| formula | space group | system | theory | remark | result |
|---|---|---|---|---|---|
| rhombohedral ZrY2RbO2N2 | R-3m, rhombohedral | - | r2SCAN+rVV10 | - | density 5.81 g/cm³; cohesive energy 6.35 eV/atom; states at Fermi level 0.13 per eV per atom |
| triclinic Al7FeAg16B8O32 | P1, triclinic | - | DFT (r2SCAN) | the magnetic order is undecided | net magnetic moment 0.05 μB/atom |
| MgCN2 | R-3m | - | hybrid DFT (HSE06) | - | calculated least direct gap 5.94 eV |
| orthorhombic Ga3AsP2 | Cmc2_1, orthorhombic | - | HSE06+D3 | - | formation energy -0.46 eV/atom |
| Er2RhAs2 | P63/mmc | (10-13) surface | r2SCAN+rVV10 | - | surface energy 1.33 J/m2 |
| tetragonal MoO5S | P4/n, tetragonal | - | hybrid DFT (HSE06) | - | calculated band gap 1.82 eV |
| hexagonal BiGaCo2Fe2 | P-6, hexagonal | - | DFT (r2SCAN) | - | formation energy 0.08 eV/atom |
| InGaAl2Sb4 | I-4 | - | DFT (r2SCAN) | - | formation energy -0.25 eV/atom |
| MgCrO4 | C2/m | - | r2SCAN+rVV10 | - | density 3.18 g/cm³; energy above competing phases 17 meV/atom; cohesive energy 5.12 eV/atom |
| triclinic MoWCu2O8 | P-1, triclinic | - | DFT (r2SCAN) | - | density 6.65 g/cm³; energy above competing phases 2 meV/atom; cohesive energy 5.40 eV/atom |
| hexagonal GaFe | P6/mmm, hexagonal | (20-21) surface | DFT (r2SCAN) | - | work function 4.28 eV |
| monoclinic GeSi14C15 | Cm, monoclinic | - | r2SCAN+rVV10 | - | shear modulus 199 GPa; Young's modulus 463 GPa |
| Ca2CrTiO6 | P21/c | - | r2SCAN+U | - | largest atomic moment 1.68 μB; magnetisation 0.22 T; lead of parallel spins over the best other order 7 meV per magnetic atom |
| FeAlV2O8 | C2/m | - | r2SCAN+U | - | density 3.82 g/cm³; energy above competing phases 12 meV/atom |
| tetragonal Tc2SmSi2 | I4/mmm, tetragonal | (112) surface | DFT (r2SCAN) | - | surface energy 1.82 J/m2 |
| cubic ThPd12La3S16 | Fm-3, cubic | - | DFT (r2SCAN) | - | bulk modulus 110 GPa |